Calculated properties

## O vacancy in the vicinity of the a-SiO₂/a-Y₂O₃ interface, 4-coordinated site (all Y) in amorphous Y₂O₃, 2.7 Å away from interface 1
TASK results
remark: one site in one model; a metastable level in HSE06; the defect moves or rebonds away from this site; a nearby site is lower; a lower state of another sort isn't counted; a lower structure may be missing; the same calculation in HSE06 missed its lab check
(+2/+1) charge transition level above the VBM of amorphous Y₂O₃: 4.40 eV